DFT results

At the r2SCAN level, Mg3PtSn in C2/m shows a formation energy per atom of -0.47 eV/atom.
According to r2SCAN, Rb₃Pm₂DyO₆ in #12 has an electron density-of-states effective mass of 1.3 m_e, a N_C (300 K) of 3.7e+19 per cm³, an energy separation between the two lowest conduction bands of 0.85 eV, a hole effective mass of 2.8 m_e, a hole DOS effective mass of 8.4 m_e and an effective density of states at the valence band edge at 300 K of 6.1e+20 per cm³.
According to HSE06, NiGeS₃ in #12 has a computed energy gap of 2.49 eV.
At the r2SCAN level, CaGe₃Se₄ in #6 shows a nearest-neighbour Ge–Se distance of 2.57 Å and a nearest-neighbour Ca–Se distance of 2.91 Å.
At the r2SCAN level, Pt₆AuAl in #123 shows a nearest-neighbour Pt–Al distance of 2.72 Å, a first-neighbor distance r(Pt–Pt) of 2.72 Å and a nearest-neighbour Pt–Au distance of 2.78 Å.
According to r2SCAN, V₃GeC₂ in #194 has a vanadium 3d density of states at the Fermi energy per eV per vanadium atom of 1.20, a germanium 4s density of states at the Fermi energy per eV per germanium atom of 0.073, a germanium 4p density of states at the Fermi energy per eV per germanium atom of 0.22 and a carbon 2p density of states at the Fermi energy per eV per carbon atom of 0.11.
According to r2SCAN, LiGeBO₄ in #82 has an electron density-of-states effective mass of 0.59 m_e, a N_C (300 K) of 1.1e+19 per cm³, an energy separation between the two lowest conduction bands of 2.89 eV, a hole effective mass of 4.9 m_e, a hole DOS effective mass of 15 m_e and an effective density of states at the valence band edge at 300 K of 1.4e+21 per cm³.
At the r2SCAN level, BaPt2Al in R-3m shows a Drude plasma frequency of 4.39 eV, a v_F,rms of 6.94 ×10⁵ m/s, a resistivity–mean free path product (ρλ) of 19.6 ×10⁻¹⁶ Ω m², an ω_p,min of 2.82 eV, a plasma frequency along the direction where it is highest of 4.99 eV and a ρλ product along the best axis of 16.4 ×10⁻¹⁶ Ω m².
At the r2SCAN level, ScRuSi2 in Pnma shows an electronic DOS at the Fermi energy of 0.51 per eV per atom.
At the r²SCAN+rVV10 level, Ag4BiF7 in C2/m shows a mean net atomic charge of Ag from Bader analysis of 0.75 e, a mean net atomic charge of Bi from Bader analysis of 2.24 e and a mean net atomic charge of F from Bader analysis of -0.75 e.
At the r2SCAN level, EuCuSF in #129 shows a shear elastic modulus of 37.4 GPa, a Young's modulus E of 96.5 GPa, a Poisson's ratio of 0.29, a ρ of 6.78 g/cc, a B of 76.8 GPa and a universal elastic anisotropy (A_U) of 0.30.
At the r2SCAN level, Hf₂Co₂Al in #71 shows a small-sphere absorption in water over the 400–700 nm range of 14 μm²/μm³ and a small-sphere absorption in water over the 700–1350 nm range of 4.8 μm²/μm³.